First-principles data

crystal  symmetry  case  functional  remark  result
BaRhPd2Ga4  R-3m, no. 166  (11-20) slab, d_slab = 10.6 Å  r2SCAN meta-GGA  -  density of states within about 0.2 eV of the Fermi level 0.601 states/eV per atom
MoNiP  Pnma  (001) surface, 10.4 Å film  HSEsol  -  density of states within about 0.2 eV of the Fermi level 0.393 states/eV per atom
CoNi2Cu5  R3m, no. 160  (11-20) slab, d_slab = 3.7 Å  r2SCAN+rVV10  doubtful  density of states within about 0.2 eV of the Fermi level 0.490 states/eV per atom
ordered Ba0.75Ca0.25  P-6m2, no. 187  (11-20) slab, d_slab = 6.3 Å  HSEsol  doubtful: a label or description may not fit the structure that was computed  density of states within about 0.2 eV of the Fermi level 1.264 states/eV per atom
LaYSeS  R3m, no. 160  (11-20) slab, d_slab = 16.1 Å  r2SCAN+SOC  -  density of states within about 0.2 eV of the Fermi level 0.579 states/eV per atom
Nb2MoGe6  C222, no. 21  (001) slab, d_slab = 20.1 Å  r2SCAN meta-GGA  -  density of states within about 0.2 eV of the Fermi level 0.499 states/eV per atom
Ti5Cr  Cmmm, no. 65  (100) slab, d_slab = 6.7 Å  DFT (PBEsol)  -  density of states within about 0.2 eV of the Fermi level 1.749 states/eV per atom
Au2ZnAl2  Pmmn, no. 59  -  HISS+SOC  -  density of states within about 0.2 eV of the Fermi level 0.202 states/eV per atom
CaCuBi  P-62m, no. 189  (10-10) slab, d_slab = 12.4 Å  r2SCAN+D3(BJ)-ATM  -  density of states within about 0.2 eV of the Fermi level 0.046 states/eV per atom
Ba2Pt2In  C2/c  (010) surface, 12.4 Å film  HSE06 hybrid DFT  -  density of states within about 0.2 eV of the Fermi level 0.404 states/eV per atom
BaCoSi2  -  thin (100)-oriented layer, about 10 Å thick, orientation given in the ordered crystal's axes, with calcium in place of the outermost barium  r2SCAN meta-GGA  -  density of states within about 0.2 eV of the Fermi level 0.668 states/eV per atom
YNi2Sb2  P4/nmm, no. 129  (100) slab, d_slab = 6.5 Å  r2SCAN+rVV10  doubtful  density of states within about 0.2 eV of the Fermi level 0.514 states/eV per atom
Ti5AuIn4  P4/mmm  -  DFT (PBEsol)  -  density of states within about 0.2 eV of the Fermi level 0.857 states/eV per atom; shear modulus (Hill average) 59.80 GPa; Young's modulus (Hill average) 153.3 GPa; elastic constant C11 182.3 GPa; elastic constant C12 73.29 GPa; elastic constant C13 93.44 GPa
HfMo2N3  P6322  (10-10) surface, 4.3 Å film  rMS-RPBEl  -  density of states within about 0.2 eV of the Fermi level 0.598 states/eV per atom
Ti3S  Cmcm, no. 63  -  DFT-LDA  -  density of states within about 0.2 eV of the Fermi level 0.798 states/eV per atom
RuCuAl3  I4mm  (110) surface, 8.8 Å film  r2SCAN meta-GGA  doubtful  density of states within about 0.2 eV of the Fermi level 0.345 states/eV per atom